With harmonic transition-state theory on RPBE//rev-vdW-DF2, we obtain for the reaction Ni(tmeda)Cl* → Ni(tmeda)* + Cl* on Al-terminated NiAl(100) (tmeda: tetramethylethylenediamine) a lg(k_fwd/s⁻¹) at 200 °C of 10.9, a lg(k_fwd/s⁻¹) at 300 °C of 11.2, a lg(k_fwd/s⁻¹) at 400 °C of 11.4 and a common logarithm of the rate constant of the back reaction in s⁻¹ per site, at 300 °C and unit coverages of 9.7. Calculations on a single MoSe₂ sheet on a polar monolayer In₂S₃ substrate of the α-In₂Se₃ structure type (2×2 overlayer on a (√3×√3)R30° polar substrate strained to fit, octahedral side up, substrate P↓ (away from MoSe₂)) with optB86b-vdW (remark: not checked against measurements; rough, as the gap is nearly or fully closed) yield an electrostatic potential step ΔV (upper minus lower vacuum) of -1.198 V. With r²SCAN+rVV10, we obtain for the (10-10) surface of wurtzite (P63mc) ZnO (in H2O at Δμ = -1.5 eV (reference: free H2O molecule at 0 K), lowest-γ termination found) (remark: not checked against measurements) a surface water coverage of 6.0 H2O per nm². With hybrid DFT (HSE06), we obtain for V_O plus 2 N replacing 2 neighboring O, near the a-SiO₂/a-InGaZnO₄ heterointerface (within non-crystalline SiO₂, 0.3 Å from interface no. 1) (remark: one site in one model; this method missed its lab check) an isotropic 29Si hyperfine parameter at the most spin-polarized atom in charge state -1 of -116.3 MHz.